Simulation summary

DFT-PBE gives CoNi3Si8 in Pm-3m a density of states within about 0.4 eV of the Fermi level of 0.195 states/eV per atom.